First-principles data

[r²SCAN] InNi2Zr2Sb (space group I-42d, tetragonal), (001) facet, terminated by half a layer of Ni over Zr2InSb, from the bulk band edges: EA = 3.80 eV
[r2SCAN+rVV10] Cu2HgSnTe3.6S0.4 (space group I-42m, tetragonal), substitutionally disordered alloy: V/N = 28.8 A^3/atom
[r2SCAN with HSE06 band edges] LiTa3O8 (space group C2/c), Mn on Li's site (remark: further charges may be stable): emission bandwidth at room temperature for electron capture by a center of charge +2 = 0.71 eV
[r2SCAN with HSE06 band edges] ordered ZnSiSb0.5As1.5 (space group C2, monoclinic), Tb replacing Zn (TbZn), in the growth that favours it most: defect formation enthalpy with the Fermi energy at midgap = 2.44 eV
[r²SCAN] W3V5 (space group Cmmm, orthorhombic): dNN(V–V) = 2.61 angstrom, shortest V–W bond length = 2.61 angstrom
[r²SCAN] Ga3Sc9O2 (space group P-3m1, trigonal), (10-10) facet, terminated by ScGa over 2 Sc and, on the other side, terminated by 2 Sc over ScGaO, 2 Sc and ScGaO: γ_avg = 1.45 J/m², average of the principal surface stresses (mean of both faces, tension positive) = 1.2 N/m
[HSE06] BaZnS2 (space group Pnma), (001) surface, ending in S over Ba, from the bulk band edges: EA = 3.10 eV
[r²SCAN] GaTa4C3 (space group P6_3/mmc, hexagonal), (0001) facet, terminated by Ta over C and, on the other side, terminated by Ga over Ta: γ_avg = 2.39 J/m², average of the principal surface stresses (mean of both faces, tension positive) = 2.8 N/m
[r²SCAN] Ru2Gd5O12 (space group C2/m, monoclinic), (100) facet, terminated by 2 Gd over 2 O: Δz of surface Gd (positive away from the slab center) = -0.27 angstrom
[r2SCAN+rVV10] CuCd2GaTe4 (space group I-42m), (110) surface, ending in Cd2Te2 over CuGaTe2, from the bulk band edges: EA = 4.27 eV
[r2SCAN+rVV10 with HSE06 band edges] Al3Ba3As5 (space group R-3c, rhombohedral), K replacing Ba (KBa), site 12c at 0 0 0.1, in the growth that favours it most: defect formation enthalpy with the Fermi energy at midgap = -0.50 eV
[r²SCAN] GaN, Cd–vacancy defect pair (CdGa–VN): metastable double donor level (2+/+) above Ev = 0.04 eV, metastable donor level (+/0) above Ev = 0.04 eV